Q: What does r2SCAN+rVV10 give for the band of the bend of OH bonded to Ru and Si (mixed with the rock of CH3 bonded to C; one mode per cell) at the reacting site after the step O-H* + Ru(EtCp)(dmpd) → O-Ru(dmpd)* + EtCpH (dmpd = 2,4-dimethylpentadienyl) on α-cristobalite SiO₂(101) surface with 4.9 single silanol groups per nm² (computational cell 1.6 nm² in area) (remark: such values missed their lab check in r2SCAN+rVV10; the product may have lower forms)?
A: The vibrational frequency in the harmonic approximation is 1043 cm-1.